compound  symmetry  functional  result  experiment
LuWO4Cl  P-1  HSE06  calculated E_gap 4.81 eV  -
MnP-type FeAs  Pnma  r2SCAN  ρ 7.75 g/cm^3; formation energy with respect to competing phases 0 meV atom⁻¹; crystal binding energy relative to isolated atoms 3.87 eV atom⁻¹; N(EF) 0.07 per eV per atom  density 7.83 g/cm³
Ni6SnTeSe  I4mm  r2SCAN  ΔEf -0.19 eV atom⁻¹  -
trigonal Na3InCl6  -  PBE  V/N 26.9 Å^3/atom  -
Gd2NiPt intermetallic  Amm2  r2SCAN  net magnetic moment μ 3.71 μ_B/atom  -
iron tin fluoride (FeSnF6)  P-1  r²SCAN+U  ΔEf -2.68 eV atom⁻¹  -
barium beryllium tin sulfide (BaBeSn2S6)  P1  r²SCAN+rVV10  ρ 3.98 g/cm^3; formation energy with respect to competing phases 55 meV atom⁻¹; crystal binding energy relative to isolated atoms 4.19 eV atom⁻¹  -
lithium thallium fluoride (LiTl3F6)  Fm-3m  r2SCAN  ρ 7.97 g/cm^3; formation energy with respect to competing phases 10 meV atom⁻¹; crystal binding energy relative to isolated atoms 3.54 eV atom⁻¹  -
Y2Cu2In  P4/mbm  r2SCAN  ρ 6.61 g/cm^3; formation energy with respect to competing phases -25 meV atom⁻¹; crystal binding energy relative to isolated atoms 4.12 eV atom⁻¹; N(EF) 0.80 per eV per atom  -
chromium tantalum oxide (Cr2TaO6)  Pbcn  r²SCAN+U+rVV10  ΔEf -2.57 eV atom⁻¹  -
GeP  C2/m  r2SCAN  ρ 3.23 g/cm^3; formation energy with respect to competing phases 59 meV atom⁻¹; crystal binding energy relative to isolated atoms 3.60 eV atom⁻¹  GeP (tetragonal high-pressure phase (distorted NaCl), quenched, I4mm): density 4.9 g/cm³ (X-ray density)
sodium nickel oxide (Na3Ni10O20)  P-1  r²SCAN+rVV10  ΔEf -1.16 eV atom⁻¹  -